First-principles data

Mo(CO)6(ads) on clean Pt(111), coverage 0.94 per nm², intact | vdW-DF2 (remark: the same calculation in r2SCAN+rVV10 missed its lab check; at best metastable, as a reacted form is lower in r2SCAN+rVV10) | ΔE_ads (negative means binding): -0.96 eV
Si2H6 adsorbate on hydroxylated monoclinic HfO2(-111) with surface densities of 2.3 nm⁻² terminal OH, 2.3 nm⁻² bridging OH and 2.3 nm⁻² H2O, coverage 0.76 per nm², intact | r2SCAN+rVV10 (remark: not checked against measurements) | ΔE_ads (negative means binding): -0.53 eV
CF2 adsorbed on bare wurtzite ZnO(10-10), coverage 0.75 per nm², intact | rev-vdW-DF2//r2SCAN+rVV10 (remark: not checked against measurements; a bond of the surface opens) | ΔE_ads (negative means binding): -2.23 eV
HNEtMe adsorbed on Si(100)-(2×1), with one Cl on each dimer atom, coverage 0.85 per nm², intact | ωB97M-V//r2SCAN+rVV10 (remark: not checked against measurements) | ΔE_ads (negative means binding): -0.32 eV
phenol adsorbed on bare Co(0001), coverage 1.19 per nm², intact | r2SCAN+rVV10 (remark: this method missed its lab check) | ΔE_ads (negative means binding): -1.79 eV
Al(acac)I2 adsorbed on Al-terminated θ-CuAl2(001), acac: acetylacetonate | r2SCAN+rVV10//rev-vdW-DF2 (remark: the same calculation in rev-vdW-DF2 missed its lab check; an adsorbate has partly split) | binding energy to the surface (negative if bound): -2.29 eV | ΔE_form, energy zero set by solid Al and CH4, H2O, HI and H2 gases: -0.42 eV
CF4 adsorbed on α-quartz SiO2(0001) with 9.7 × 10¹⁴ geminal silanols per cm², coverage 0.70 per nm², intact | RPBE-D3//r2SCAN+rVV10 (remark: the same calculation in r2SCAN+rVV10 missed its lab check) | ΔE_ads (negative means binding): -0.11 eV
acetylacetone (enol) adsorbed on TiN(111), with a full layer of O in the places of the next N, coverage 1.08 per nm², intact | rev-vdW-DF2 (remark: not checked against measurements; an idealized termination; at best metastable, as a reacted form is lower in r2SCAN+rVV10; a bond of the surface opens) | ΔE_ads (negative means binding): -0.91 eV
Ti(N(CH3)2)2Cl2 adsorbed on Si-terminated C54-TiSi2(111) precovered with 17.6 Si per nm², 1.36 nm² cell | RPBE//rev-vdW-DF2 (remark: the same calculation in rev-vdW-DF2 missed its lab check on clean surfaces; the surface itself rearranges; the layer rearranges into a lower form than its reference; the layer has a lower arrangement that the search missed; the search may have missed a lower arrangement of the layer) | binding energy to the surface (negative if bound): 0.45 eV
ZnEt2 adsorbed on fluorinated bixbyite Y2O3(111), with 3.1 bridging F per nm², coverage 0.52 per nm², intact | r2SCAN+rVV10 (remark: not checked against measurements) | ΔE_ads (negative means binding): -1.38 eV
Al(NEt2)3 adsorbed on bare Cu(111), coverage 0.67 per nm², intact | vdW-DF2 (remark: the same calculation in r2SCAN+rVV10 missed its lab check; counts from the monomer, though the vapour can be largely dimers) | ΔE_ads (negative means binding): -0.70 eV
IrF6 adsorbed on Ir(111) precovered with 9.7 F per nm², 1.03 nm² cell | optB88-vdW//rev-vdW-DF2 (remark: the same calculation in rev-vdW-DF2 missed its lab check on clean surfaces) | binding energy to the surface (negative if bound): -2.42 eV | change in E_ads with respect to the pristine surface (positive = less strongly bound): 0.11 eV